Calculated properties

BaZrAl4Si2Ge2 (P2/m, monoclinic); RPBE (remark: doubtful: it includes the strain energy of another functional's geometry); excess enthalpy over a mechanical mixture of P2/m BaZrAl4Ge4 and P2/m BaZrAl4Si4: 9.111 meV/atom